Crystal; Space group; System; Functional; Result; observed
trigonal PbSiC2; #156; (10-10) in-plane biaxial strain of -1%; PBE; computed energy band gap 0.71 eV; -
Sn5S3Se7; Cm; +0.8% biaxial strain in the (010) plane; B3LYP; computed energy band gap 1.64 eV; -
hexagonal TaN; #194; -; PBEsol; E_f -1.25 eV atom⁻¹; TaN (phase not stated): formation enthalpy = -58.2 kcal/mol (298 K)
orthorhombic MgScYO4; #39; at 3 gigapascals; LDA; computed energy band gap 3.53 eV; -